ML CuInP2S6 (CuInP2S6 prototype), at -2% biaxial strain, in a form with the mobile ion in the middle plane, moved towards the other metal, on the polar form's lattice by DFT (PBEsol) (remark: not checked against measurements) -> total energy referenced to the polar configuration 162.95 meV per 10-atom cell
CuInP2S6-type monolayer of CuInP2Se6, in a form with no polar shift, on its own relaxed lattice by DFT (PBEsol) (remark: not checked against measurements) -> total energy referenced to the polar configuration 55.27 meV per 10-atom cell